* germanium, substitutional gallium impurity complexed with lithium in an interstitial position (Ga_Ge–Li_i), at the measured lattice, charge 0: r2SCAN (remark: such values missed their lab check; one k-point can split like atoms by about 0.3 eV) initial-state Ge 2p binding-energy shift from the perfect crystal (mean over 3 atoms 2.3 Å from the defect's centre) -0.23 eV, initial-state Ge 2p binding-energy shift from the perfect crystal (mean over 3 atoms 3.2 Å from the defect's centre) 0.10 eV, initial-state Ge 2p binding-energy shift from the perfect crystal (one atom 3.6 Å from the defect's centre) -0.32 eV, initial-state Ge 2p binding-energy shift from the perfect crystal (mean over 3 atoms 3.8 Å from the defect's centre) 0.12 eV, initial-state Ge 2p binding-energy shift from the perfect crystal (one atom 4.2 Å from the defect's centre) -0.05 eV, initial-state Ge 2p binding-energy shift from the perfect crystal (mean over 3 atoms 5.0 Å from the defect's centre) -0.08 eV